Calculated properties

Sr₂HfZrS₅O (Cm) was studied in MACE-MPA-0 (machine-learned potential) (remark: doubtful: the cell and its end members may not have kept one structure), where its energy of mixing from Sr2HfZrO6 and Sr2HfZrS6 in the I4/m structure equals 18.95 meV/atom.
Within BLYP, Sr2HfZrS4O2 (C2/m) (remark: doubtful: it includes the strain energy of another functional's geometry) is found to have an energy of mixing from Sr2HfZrO6 and Sr2HfZrS6 in the I4/m structure of 18.77 meV/atom.